Computed values

formula  symmetry  system  theory  remark  surface energy [J/m2]
Zr$_{2}$CN(110) surface  P4/mmm, #123  film thickness 4.7 Å  AM05  doubtful: it includes the strain energy of another functional's geometry  1.80